DFT results

- gallium monoarsenide, aluminum atom occupying a gallium lattice site (Al$_\text{Ga}$), charge state q = 0: r2SCAN meta-GGA off-center displacement of Al 0.00 Å
- diamond (carbon), substitutional aluminum impurity (Al$_\text{C}$), +1 charge state with 2 unpaired e⁻: r2SCAN meta-GGA (remark: rough, as its spin state depends on the k-points) off-center displacement of Al 0.01 Å
- zinc-blende boron monophosphide in F$\bar{4}$3m, no. 216, aluminum atom occupying a boron lattice site (Al$_\text{B}$), charge state q = 0: r2SCAN meta-GGA off-center displacement of Al 0.00 Å